{"formula": "MnFe2Pd4Ni5", "sg": "P4mm", "case": "-3.6% biaxial strain in the (110) plane, other dimensions held", "xc": "PBEsol", "avg. NN distance r_NN [Å]": 2.458, "shortest Fe–X distance (X in the first shell) [Å]": 2.365, "longest Fe bond length in the first coordination shell [Å]": 2.624}
{"formula": "AuAsF4", "sg": "Cmmm", "case": "on the lattice of AuSbF4", "xc": "r2SCAN+D3(BJ)", "avg. NN distance r_NN [Å]": 2.139, "average distance from the As site to its 6 nearest neighbors [Å]": 2.130}